interstitial H near the interface of nitrided SiO2 on 4H-SiC(11-20), 3.8 Å into the amorphous SiO2 from interface 2, bonded to 1 N at charge +1, bonded to 1 Si at charge -1 by HISS (remark: one site in one model; one charge is only metastable; its depth differs with its charge; the same calculation in HSE06 missed its lab check) → transition level above valence band of 4H-SiC (+1/0) 4.31 eV